Computed values

We ran PBEsol+U on CuAlGaS3Br (Cm) and found that its E_mix (ref. CuGa2S3Br and CuAl2S3Br, both Cm) is -2.745 meV per atom.